* Ni₆Rh₅Cu [Cmmm]: r2SCAN magnetic moment per atom 0.83 μB per atom
* AmTc₂O₈ [P-3m1]: r2SCAN+rVV10 magnetic moment per atom 0.64 μB per atom
* Eu3UO6 [R-3]: r2SCAN magnetic moment per atom 2.00 μB per atom
* discandium carbide [P-3m1]: r2SCAN magnetic moment per atom 0.00 μB per atom
* SrMn₂O₆ [P-31m]: r2SCAN+U magnetic moment per atom 0.44 μB per atom
* Ti2ICl3 [Pmn21]: r2SCAN+U+rVV10 magnetic moment per atom 0.00 μB per atom
* Mn₆GaSnC₂ [P4/mmm]: r2SCAN magnetic moment per atom 0.00 μB per atom
* CsK2TcBr8 [P2/m]: r2SCAN+rVV10 magnetic moment per atom 0.00 μB per atom
* Sc₆AsO₁₂ [R-3]: r2SCAN magnetic moment per atom 0.05 μB per atom
* VCu₄Zn₅ [P4/mmm]: r2SCAN magnetic moment per atom 0.00 μB per atom
* Rb₂LiGdF₆ [Fm-3m]: r2SCAN magnetic moment per atom 0.70 μB per atom
* Mn2FeRu [F-43m]: r2SCAN magnetic moment per atom 0.00 μB per atom